Task: estimate the r²SCAN+rVV10 result for Cs₅NaAs₂ in P6₃/mmc, no. 194.
Answer: distance to the next valence band 0.00 eV

Task: estimate the r²SCAN+rVV10 result for Na₂SrBiH in P4/mmm, no. 123.
Answer: distance to the next valence band 0.00 eV